Calculated properties

Formula & Space group & System & Method & Remark & Result \\
\hline
TiSi(100) surface & No. 65 & 5.4 Å thick film & DFT (LDA) & doubtful & density of states N(E) averaged over approximately E$_{F}$ ± 0.2 eV 0.918 states/eV per atom \\
FeSb$_{2}$(001) surface & No. 58 & 6.6 Å thick film & PET-OMat-S (machine-learned potential) & - & surface energy γ 0.91 J/m^2 \\